Computed values

C40 titanium disilicide by PBEsol+DMFT -> maximum dynamically screened moment of a d shell in the paramagnetic state 0.073 Bohr magnetons, max. instantaneous d moment 1.637 Bohr magnetons
SrCa3Zn2 (space group P4/mmm), (101) surface, 14.3 Å film by PET-OMAD-S (machine-learned potential) -> surface energy 0.6 J m-2